KTlCuCl3 (Cmcm); r²SCAN+rVV10; mean atoms-in-molecules (AIM) charge on K 0.86 e; mean atoms-in-molecules (AIM) charge on Tl 0.69 e; mean atoms-in-molecules (AIM) charge on Cu 0.63 e; mean atoms-in-molecules (AIM) charge on Cl -0.73 e